{"compound": "C20H14S2", "space_group": "P21/c", "method": "r2SCAN+rVV10", "theoretical least direct gap [eV]": 1.21}
{"compound": "CsRbAl₂Br₈", "space_group": "R3̄, #148", "method": "r2SCAN+rVV10", "theoretical least direct gap [eV]": 5.06}
{"compound": "NdUBr₆", "space_group": "Amm2, #38", "method": "HSE", "remark": "4f levels left out", "theoretical least direct gap [eV]": 1.76}
{"compound": "Rb3LaAc2Te6", "space_group": "C2/m", "method": "HSE", "theoretical least direct gap [eV]": 2.74, "theoretical band gap with spin-orbit coupling [eV]": 2.13, "theoretical least direct gap with spin-orbit coupling [eV]": 2.59}